Calculations on cubic Cd₃BeTe₄ in P4̄3m with r2SCAN+rVV10 yield a calculated band gap of 1.71 eV.
With r2SCAN+rVV10, we obtain for Y6In2N in Fm-3m a shear modulus of 44 GPa and a Young's modulus of 107 GPa.